Computed values

Q: What does harmonic transition-state theory on r2SCAN+rVV10//rev-vdW-DF2 give for the reaction Al(CH3)2Cl* + NiCl2* → Al(CH3)2Cl2* + NiCl* on Al/Ni-terminated NiAl(110) (remark: the same calculation in rev-vdW-DF2 missed its lab check on barriers; further bonds break past the saddle)?
A: The lg(kf/s⁻¹) at 200 °C, site-normalised, unit coverages is 8.6, the lg(kf/s⁻¹) at 300 °C, site-normalised, unit coverages is 9.2, the lg(kf/s⁻¹) at 400 °C, site-normalised, unit coverages is 9.7 and the log10(k_rev/s⁻¹) at 300 °C, per site at unit coverages is 11.8.

Q: What does r2SCAN+rVV10 give for a top Ga atom (originally bonded to 3 N and 2 Cl) carrying 1 acnac (the surface has 1 Cl fewer; acnac = 4-iminopent-2-en-2-olate) on GaN(0001) with 75 % Cl coverage relative to top-layer Ga (cell area 1.05 nm²) (remark: the polar slab has an unscreened field)?
A: The Bader charge on Ga is 1.78 e, the total Bader charge of the ligands is -0.55 e, the Δz of the Ga atom (positive outward) is -0.05 Å, the minimum Ga-surface bond length is 1.94 Å and the number of bonds still linking the Ga atom to the surface is 3.

Q: What does optB88-vdW//rev-vdW-DF2 give for RhCl(PF3)2* → RhCl(PF3)* + PF3* on CO/Rh(211) (CO precoverage = 7.3 nm⁻²) (A = 1.78 nm²) (remark: the same calculation in rev-vdW-DF2 missed its lab check on clean surfaces' barriers)?
A: The Ea,app (from the gas-phase reactant) is -3.13 eV.

Task: estimate the r2SCAN on HSE06 geometries result for Ta on Hf's site in HfZrO4 (space group Pc) (polar orthorhombic phase, Hf and Zr in alternate (001) planes, charge -2, spin 1/2, about C1 symmetry, nucleus: Ta with 6 O at 2.06 to 2.36 Å, part of the defect and with the most spin) (remark: this charge is never the stable one).
Answer: Voronoi atomic spin population ρ 0.572 electrons

Q: What does BEEF-vdW on rev-vdW-DF2 geometries give for an ordered monolayer of C6H6O (R-OH → RO* + ½ H2, R = phenyl) on bare Ru(0001) (remark: this kind of calculation missed its lab check; at one density or more, a ring has leant over, and binds through its carbons)?
A: The SAM packing density with the lowest energy per adsorbate (3.17 vs 3.97 vs 4.54) is 3.97 molecules/nm².

Task: estimate the r2SCAN meta-GGA result for amorphous Zr2Al2O7 with one added Zn atom (charge state +1, averaged over the lowest-energy site in each cell) (remark: a learned potential made the glass; charge or spin leaves the guest in some cells).
Answer: net atomic charge of Zn from Bader analysis 1.10 e and spin moment of the whole cell (N↑ − N↓) 1 μ_B

Q: What does r2SCAN meta-GGA give for an H atom (neighbours Ga at 1.58 Å (which has 3 O), Ga at 2.19 Å (5 O); nearest O at 2.62 and 2.66 Å) at an O vacancy holding one H (charge -1; as H on metal; the missing O was bonded to 3 Ga; nearest metals Ga at 2.0 Å, Ga at 2.2 Å, Ga at 2.2 Å, Ga at 3.4 Å and In at 3.5 Å) in a-InGaO (In:Ga = 1:5) (remark: such values missed their lab check, which had only other elements; a learned potential made the glass; it may ionize in a larger cell; metals trap two of the electrons, and in HSE06 such forms are almost never as stable as charge +1)?
A: The ²H NMR quadrupolar coupling parameter C_Q is 0.082 MHz and the ηQ is 0.08.

Task: estimate the r2SCAN meta-GGA result for an O atom (bonded to 2 In and 2 Zn; 3.94 Å from the defect) at an O vacancy (charge +2; the missing O was bonded to 2 In, 1 Ga and 1 Zn; nearest metals Zn at 2.3 Å, Ga at 2.3 Å, In at 2.4 Å, In at 2.4 Å and Zn at 3.7 Å) in a-InGaZnO4 model prepared by cooling at 3 K/ps (remark: not checked against measurements; a learned potential made the glass; without the cell's charged background, about 0.2 eV higher per unit of positive charge; with the core hole its sign may differ).
Answer: initial-state O 1s core-level shift (CLS) from the mean O binding energy in the defect-free film -0.02 eV and O 1s binding energy shift in the initial-state approximation, relative to the same atom without the defect -0.10 eV

Q: What does LAK on r2SCAN geometries give for heavily titanium-doped 3C-SiC (F-43m, doping concentration 1.5×10²¹ cm⁻³, 3.12% C-site substitution) (ordered neutral dopants, r2SCAN lattice parameters of the pristine host, site symmetry 3m, spin-orbit coupling neglected) (remark: not checked against measurements)?
A: The valence band edge shift due to doping (lowest split component) is -0.232 eV, the VBM spectral weight (lowest split component) is 76 %, the ΔE on doping of the 2nd-lowest split VBM level is 1.079 eV and the spectral weight of the second-lowest sublevel of the split valence band edge is 12 %.

Task: estimate the LAK on r2SCAN geometries result for a Zn atom (neighbours O at 1.90, 1.95, 1.97 and 2.16 Å; nearest metal Ga at 2.71 Å; 4.21 Å from the defect) at an O vacancy holding one H (charge 0; as H on metal; the missing O was bonded to 3 Ga and 1 Zn; nearest metals Ga at 1.7 Å, Ga at 1.9 Å, Ga at 2.5 Å, Zn at 2.7 Å and Ga at 3.6 Å) in amorphous indium gallium zinc oxide with an atomic ratio of In:Ga:Zn = 1:4:1 (remark: a learned potential made the glass; it may ionize in a larger cell; this form is never the stable one in HSE06).
Answer: s contribution to the local spin moment in the PAW sphere 0.002 electrons, spin-up minus spin-down p occupancy of the atom's PAW sphere 0.005 electrons and d spin density integrated over the atom's PAW sphere 0.012 electrons

Task: estimate the LAK on r2SCAN geometries result for an O atom (bonded to 1 In and 2 Ga at 1.84 to 2.13 Å) in a-InGaO (In:Ga = 1:2) (defect-free quenched configuration #3) (remark: such values missed their lab check; a learned potential made the glass).
Answer: ¹⁷O quadrupolar coupling constant C_Q 5.17 MHz

Task: estimate the DD-r2SCAN result for vanadium (V, which isn't a vacancy) on Si's site in Si2N2O (space group Cmc21) (in its lowest form at each charge) (remark: not checked against measurements).
Answer: trace of the relaxation volume tensor for q = +1, EF at the VBM 2.1 Å3, trace of the relaxation volume tensor for q = +1, EF at the CBM 12.2 Å3, strain derivative of the defect formation energy, dE_f/dε, for biaxial tension in the (001) plane, q = +1, EF at the VBM -38 meV/% and dE_f/dε (uniaxial stress ∥ [100], tensile ε > 0, q = +1, EF = E_VBM) -12 meV/%

Task: estimate the DD-r2SCAN result for the fluorine-aluminum pair (F_O–Al_Y) in cubic yttria (most stable geometry for each charge state) (remark: not checked against measurements).
Answer: defect relaxation volume for q = 0 -10.6 Å3

Q: What does r2SCAN ΔSCF give for a Ga atom (neighbours O at 1.87, 1.94, 1.95 and 1.97 Å; H at 1.74 Å; nearest metal Ga at 2.94 Å; 1.74 Å from the defect) at an O vacancy holding one H (charge +1; as H on metal; the missing O was bonded to 3 Ga; nearest metals Ga at 1.8 Å, Ga at 1.8 Å, Ga at 2.0 Å, Zn at 2.9 Å and Ga at 3.0 Å) in amorphous Ga-Zn oxide (Ga:Zn = 5:1) (remark: not checked against measurements; a learned potential made the glass; without the cell's charged background, about 0.2 eV higher per unit of positive charge)?
A: The Ga 2p core-level binding energy shift relative to the Ga average in the defect-free film is 0.08 eV.

Task: estimate the optB88-vdW//rev-vdW-DF2 result for the reaction cyclo[CCHCHCHCHCH]* → CHCHCHCHCHC* on Co(0001) (remark: not checked against measurements).
Answer: energy of reaction with all species adsorbed separately 0.00 eV

Task: estimate the DFT-LDA result for a bilayer of GaSe-type Ga2SSe (S-Ga-Ga-Se from the bottom) on GaS in AbbA BaaB stacking (stacking listed bottom to top, anions in uppercase, layers strained to a common in-plane lattice constant) (remark: not checked against measurements).
Answer: interlayer separation measured between the facing planes of atoms 3.038 Å, dipole potential step (upper vacuum relative to lower vacuum) 209.7 mV, rigid-layer shear mode frequency 15.6 1/cm and rigid-layer breathing mode frequency 29.9 1/cm

Q: What does rev-vdW-DF2 give for an ordered monolayer of the sulfonic acid C10H5F17O3S (R-SO3H → RSO3* + ½ H2, R = 1H,1H,2H,2H-perfluorodecyl) on adsorbate-free Pt(111) surface (2.5 molecules/nm², 1 per cell) (remark: this kind of calculation missed its lab check)?
A: The monolayer thickness d between the uppermost atoms of the uncoated substrate and of the molecules, neglecting H is 12.2 Å.

Task: estimate the B3LYP-D4/C-PCM result for the third intermediate in the aqueous cleavage of the Si-Si bond of SiF3-Si(SiH3)(GeH3)2 (a cluster model of SiGe) by F⁻ (3 further explicit waters, etchant at 1 mol/L, associative path; at this point: with the bond broken and a new group on the center).
Answer: Si-Si bond distance (bond to the leaving group) 4.996 Å, new-bond length d(Si–O) 1.674 Å and entering group–reaction centre–leaving group bond angle 55 deg

Task: estimate the G0W0@ωB97X-D3(BJ)//ωB97X-D3(BJ) result for gaseous AlBr2 (name: aluminium dibromide) (remark: not checked against measurements).
Answer: ionisation energy of occupied level 1, counted from the highest, degenerate levels grouped 8.8 eV, ionisation energy of occupied level 2, counted from the highest, degenerate levels grouped 10.9 eV, ionisation energy of occupied level 3, counted from the highest, degenerate levels grouped 11.2 eV, ionisation energy of occupied level 4, counted from the highest, degenerate levels grouped 11.6 eV, ionisation energy of occupied level 5, counted from the highest, degenerate levels grouped 11.8 eV and ionisation energy of occupied level 6, counted from the highest, degenerate levels grouped 12.3 eV

Task: estimate the HSE06 on r2SCAN geometries result for an O atom (bonded to 3 In and 1 Ga; 2.79 Å from the defect) at an O vacancy (charge +2; the missing O was bonded to 4 In; nearest metals In at 2.0 Å, In at 2.2 Å, In at 2.3 Å, In at 2.3 Å and Ga at 3.4 Å) in amorphous In-Ga-Zn oxide (In:Ga:Zn = 10:1:1) (remark: such values missed their lab check; a learned potential made the glass).
Answer: ¹⁷O quadrupolar coupling constant C_Q -0.97 MHz

Q: What does r2SCAN meta-GGA give for an O atom (bonded to 1 In, 1 Ga and 1 Zn; to 1 In, 1 Ga and 2 Zn without the defect; 2.50 Å from the defect) at an O vacancy (charge +2; the missing O was bonded to 1 Ga and 2 Zn; nearest metals Zn at 2.3 Å, Zn at 2.4 Å, Ga at 2.5 Å, Zn at 2.9 Å and Ga at 3.0 Å) in amorphous indium gallium zinc oxide with an atomic ratio of In:Ga:Zn = 1:3:6 (remark: not checked against measurements; a learned potential made the glass; without the cell's charged background, about 0.2 eV higher per unit of positive charge; with the core hole its sign may differ)?
A: The initial-state O 1s core-level shift (CLS) from the mean O binding energy in the defect-free film is 0.29 eV and the O 1s binding energy shift in the initial-state approximation, relative to the same atom without the defect is -0.09 eV.

Task: estimate the r2SCAN meta-GGA result for B on Si's site near the interface of pseudomorphic Si0.75Ge0.25 on Si(001) (z = 3.4 Å into Si, with z = 0 at interface 1) (remark: one site in one model; shallow levels aren't counted).
Answer: charge state stable throughout the band gap of Si0.75Ge0.25 -1 e

Task: estimate the rev-vdW-DF2 result for the band of the antisymmetric Si-N stretch of N bonded to Hf and two Si (one mode per cell) at the reacting site after the step N-H* + N-HfCl3* → (N)2HfCl2* + HCl (earlier: HfCl4 binds at N-H and loses Cl as HCl) on β-Si3N4(0001) with 6.0 NH2 and 6.0 NH per nm² (1.5 nm² cell) (remark: such values missed their lab check in r2SCAN+rVV10; the product may have lower forms).
Answer: harmonic vibrational frequency 1072 1/cm

Q: What does r2SCAN meta-GGA give for Hf0.5Zr0.5O2 in the centrosymmetric orthorhombic Pbcn structure with lanthanum substituting for 3.12% of the cations and hydrogen for 1.56% of the anions (no applied stress, one SQS realization with cell contents Zr16Hf15LaO63H) (remark: not checked against measurements)?
A: The shortest pseudocubic lattice parameter is 4.977 Å, the pseudocubic lattice parameter bpc, with apc ≤ bpc ≤ cpc is 5.233 Å and the max(apc, bpc, cpc) is 5.722 Å.